{"compound": "Mn(C3H6O)2(SCN)2", "space_group": "P-1", "method": "r2SCAN+rVV10 shifted to the HSE06 gap", "long-wavelength refractive index": 1.71, "optical dielectric constant": 2.93, "index of refraction at 589 nm": 1.75, "long-wavelength refractive-index anisotropy": 0.366, "589 nm birefringence": 0.410, "Abbe number": 26}
{"compound": "Ba2MnInS5 (barium manganese indium sulfide)", "space_group": "No. 36", "method": "r2SCAN+rVV10", "manganese electric field gradient (Vzz) [×10²¹ V/m²]": 9.17, "EFG asymmetry parameter η at the Mn site": 0.35, "abs(CQ) for Mn [MHz]": 73.2, "Mn NQR frequency ν_NQR (highest line) [MHz]": 21.4, "indium electric field gradient (Vzz) [×10²¹ V/m²]": 6.16, "EFG asymmetry parameter η at the In site": 0.76}
{"compound": "C3H7O5P", "space_group": "No. 14", "method": "r2SCAN+rVV10", "minimum H–O interatomic distance [Å]": 1.01, "minimum C–H interatomic distance [Å]": 1.09, "minimum C–O interatomic distance [Å]": 1.23, "minimum P–O interatomic distance [Å]": 1.51}
{"compound": "Rb2LiBS3", "space_group": "No. 5", "method": "r2SCAN+rVV10", "mean atomic volume [Å^3/atom]": 24.9}